Computed values

SrCa2Al(110) in P4/mmm, film 10.7 angstroms in thickness by DFT-HSE06 => density of states within about 0.2 eV of the Fermi energy 0.591 states/eV per atom
CsRbSb2S4 in C2, neutral vacancy on the Cs sublattice (V_Cs), supercell of 32 atoms by DFT-HSE06 => theoretical maximum bandgap in the neighbourhood of the Fermi energy 2.470 eV, theoretical energy gap between occupied and unoccupied states 0.000 eV
zinc-blende aluminum arsenide, Sn substitutional on Al (Sn_Al), 1 out of 16 by DFT-r2SCAN (remark: doubtful: the moment doesn't fit the electron count, so bands are partly filled on this k-mesh) => total spin magnetic moment of the cell 0.703 μB, maximum local spin moment 0.104 μB
yttrium disilicide in P6/mmm, Ge substitutional on Si (Ge_Si), 1 out of 16 by DFT-PBEsol => ΔE_sub 0.2 eV
La6AgGa in I4/mmm by PET-OMat-S (machine-learned potential) => atomic volume 32 Å³/atom
Ca4HfPtO8 in P2/m by r²SCAN+rVV10 (remark: doubtful: it includes the strain energy of another functional's geometry) => formation enthalpy -3.0 eV/atom
TiNbWN3 in P-6, neutral vacancy on the W sublattice (V_W), supercell of 36 atoms by DFT-r2SCAN => mean outward relaxation of the nearest neighbours around the defect 0.111 Å, largest atomic shift in the host crystal 0.122 Å
SrCuGa6 in P4/mmm by BEEF-vdW => density of states within about 0.4 eV of the Fermi energy 0.246 states/eV per atom
HfZr3Ti4As4 in Amm2 by DFT-PBEsol => atomic volume 17 Å³/atom
LaYAuZn in F-43m, Ag substitutional on Au (Ag_Au), 1 out of 8 by r²SCAN+SOC (remark: doubtful: it includes the strain energy of another functional's geometry) => ΔE_sub 1.1 eV
Ba3Ta2O8 in R-3m, Ti substitutional on Ta (Ti_Ta), 1 out of 4 by DFT-PBEsol => ΔE_sub 2.2 eV
iridium in C2/m by DFT-HSE06 => density of states within about 0.4 eV of the Fermi energy 0.795 states/eV per atom